Computed values

gas-phase dissociative electron attachment e⁻ + i-C4H10 → iPr + CH3⁻, parent molecule: isobutane by ωB97M-V//ωB97X-D3(BJ) (remark: not checked against measurements) → thermochemical threshold energy at 0 K 3.63 eV
the gas-phase dissociative electron attachment e⁻ + IF6 → IF5⁻ + F by CCSD(T)//ωB97X-D3(BJ) (remark: not checked against measurements) → thermochemical threshold energy at 0 K -1.29 eV
the gas-phase ion-pair formation e⁻ + TaCl2Br3 → TaCl2Br2⁺ + Br⁻ + e⁻ by PBE0-D3(BJ)//ωB97X-D3(BJ) (remark: not checked against measurements) → thermochemical threshold energy at 0 K 6.66 eV
ion-pair dissociation of gaseous Re(NH2) into Re⁺ and NH2⁻ by electron impact by ωB97M-V//ωB97X-D3(BJ) (remark: not checked against measurements; unsure, as CCSD(T) disagrees) → thermochemical threshold energy at 0 K 9.93 eV
the gas-phase dissociative ionization e⁻ + Mo(NtBu)2Me2 → Mo(NtBu)2Me⁺ + CH3 + 2 e⁻ by ωB97M-V//ωB97X-D3(BJ) (remark: not checked against measurements) → thermochemical threshold energy at 0 K 9.51 eV
the gas-phase ion-pair formation e⁻ + GaMe2(GeH3) → GaMe2⁺ + GeH3⁻ + e⁻ by CCSD(T)//ωB97X-D3(BJ) (remark: not checked against measurements) → thermochemical threshold energy at 0 K 7.28 eV
gas-phase dissociative electron attachment e⁻ + ZnEt(NHMe) → ZnEt + NHMe⁻ by CCSD(T)//ωB97X-D3(BJ) (remark: not checked against measurements) → thermochemical threshold energy at 0 K 2.92 eV
gas-phase dissociative electron attachment e⁻ + ReO2(NMe2) → ReO2⁻ + NMe2 by ωB97M-V//ωB97X-D3(BJ) (remark: not checked against measurements) → thermochemical threshold energy at 0 K 1.84 eV
GeH2(OH) + H⁻ channel of DEA to gaseous GeH3(OH) by r2SCAN-D4//ωB97X-D3(BJ) (remark: not checked against measurements) → thermochemical threshold energy at 0 K 2.70 eV
gas-phase ion-pair dissociation e⁻ + Nb(O)H → NbO⁺ + H⁻ + e⁻ by PBE0-D3(BJ)//ωB97X-D3(BJ) (remark: not checked against measurements) → thermochemical threshold energy at 0 K 9.26 eV
SiH2 + O⁻ channel of DEA to gaseous Si(O)H2 by PBE0-D3(BJ)//ωB97X-D3(BJ) (remark: not checked against measurements) → thermochemical threshold energy at 0 K 4.78 eV
gas-phase ion-pair dissociation e⁻ + CrO(OH) → Cr(OH)⁺ + O⁻ + e⁻ by CCSD(T)//ωB97X-D3(BJ) (remark: not checked against measurements; some of this molecule's thresholds have a large triples correction) → thermochemical threshold energy at 0 K 11.80 eV
the gas-phase dissociative ionization e⁻ + BeBr2 → BeBr + Br⁺ + 2 e⁻ by CCSD(T)//ωB97X-D3(BJ) (remark: not checked against measurements) → thermochemical threshold energy at 0 K 16.50 eV
gas-phase negative ion formation via e⁻ + CFCl2I → CFCl2⁻ + I by CCSD(T)//ωB97X-D3(BJ) (remark: not checked against measurements) → thermochemical threshold energy at 0 K -0.23 eV
gas-phase dissociative electron attachment e⁻ + Sn(SiMe3)Cl3 → Sn(SiMe3)Cl2⁻ + Cl by r2SCAN-D4//ωB97X-D3(BJ) (remark: not checked against measurements) → thermochemical threshold energy at 0 K 1.01 eV
the gas-phase ion-pair formation e⁻ + TaCl4(OSiMe3) → TaCl4⁻ + OSiMe3⁺ (rearranged) + e⁻ by PBE0-D3(BJ)//ωB97X-D3(BJ) (remark: not checked against measurements; a ground state's spin is unsure) → thermochemical threshold energy at 0 K 9.07 eV
the gas-phase dissociative ionization e⁻ + TiCl3(OAc) → TiCl2(OAc)⁺ + Cl + 2 e⁻ by PBE0-D3(BJ)//ωB97X-D3(BJ) (remark: not checked against measurements) → thermochemical threshold energy at 0 K 11.12 eV
the gas-phase dissociative ionization e⁻ + BMe2(OSiH3) → BMe2⁺ + SiH3O + 2 e⁻ by r2SCAN-D4//ωB97X-D3(BJ) (remark: not checked against measurements) → thermochemical threshold energy at 0 K 12.19 eV
gas-phase dissociative electron attachment e⁻ + Ge(vinyl)3 → Ge(vinyl)2⁻ + C2H3 by ωB97M-V//ωB97X-D3(BJ) (remark: not checked against measurements) → thermochemical threshold energy at 0 K 1.31 eV
the gas-phase ion-pair formation e⁻ + SiMe(NHMe) → Si(NHMe)⁺ + CH3⁻ + e⁻ by r2SCAN-D4//ωB97X-D3(BJ) (remark: not checked against measurements) → thermochemical threshold energy at 0 K 9.81 eV
gas-phase ion-pair formation e⁻ + VCl3(NHMe) → VCl2(NHMe)⁺ + Cl⁻ + e⁻ by PBE0-D3(BJ)//ωB97X-D3(BJ) (remark: not checked against measurements; the double hybrid and the other functionals disagree) → thermochemical threshold energy at 0 K 8.05 eV
Ge⁺ production in the gas phase through e⁻ + GeH → Ge⁺ + H + 2e⁻ by ωB97M-V//ωB97X-D3(BJ) (remark: not checked against measurements) → thermochemical threshold energy at 0 K 10.46 eV
gas-phase dissociative electron attachment e⁻ + HfF4(NMe3) → HfF3(NMe3) + F⁻ by PBE0-D3(BJ)//ωB97X-D3(BJ) (remark: not checked against measurements) → thermochemical threshold energy at 0 K 3.64 eV
the gas-phase dissociative electron attachment e⁻ + AsCl2 → AsCl + Cl⁻ by CCSD(T)//ωB97X-D3(BJ) (remark: not checked against measurements) → thermochemical threshold energy at 0 K -0.46 eV
gas-phase dissociative electron attachment e⁻ + HfCp(OH)2 → HfCp(OH)⁻ + OH by PBE0-D3(BJ)//ωB97X-D3(BJ) (remark: not checked against measurements) → thermochemical threshold energy at 0 K 5.18 eV
gas-phase dissociative electron attachment e⁻ + Ru(MeCp) → Ru + MeCp⁻ by CCSD(T)//ωB97X-D3(BJ) (remark: not checked against measurements; some of this molecule's thresholds have a large triples correction; an atom's spin-orbit lowering may be too small) → thermochemical threshold energy at 0 K 1.75 eV
gas-phase dissociative electron attachment e⁻ + Ni(MeCp)2 → Ni(MeCp) + MeCp⁻ by ωB97M-V//ωB97X-D3(BJ) (remark: not checked against measurements) → thermochemical threshold energy at 0 K 1.81 eV
gas-phase negative ion formation via e⁻ + SeOBr2 → SeBr2⁻ + O by B2GP-PLYP-D3(BJ)//ωB97X-D3(BJ) (remark: not checked against measurements) → thermochemical threshold energy at 0 K 1.03 eV
electron-impact ion-pair formation from gas-phase SnH3(NCO) yielding SnH3⁺ and NCO⁻ by PBE0-D3(BJ)//ωB97X-D3(BJ) (remark: not checked against measurements) → thermochemical threshold energy at 0 K 8.05 eV
dissociative (e,2e) reaction of gas-phase WCl3(OH) leading to neutral WCl2(OH) and the Cl⁺ ion by ωB97M-V//ωB97X-D3(BJ) (remark: not checked against measurements) → thermochemical threshold energy at 0 K 16.76 eV
gas-phase dissociative ionization e⁻ + Hf(EtCp)(NMe2)2 → Hf(NMe2)2 + EtCp⁺ + 2 e⁻ by r2SCAN-D4//ωB97X-D3(BJ) (remark: not checked against measurements; a ground state's spin is unsure) → thermochemical threshold energy at 0 K 12.11 eV
gas-phase negative ion formation via e⁻ + OsI3 → OsI2⁻ + I by r2SCAN-D4//ωB97X-D3(BJ) (remark: not checked against measurements) → thermochemical threshold energy at 0 K -0.36 eV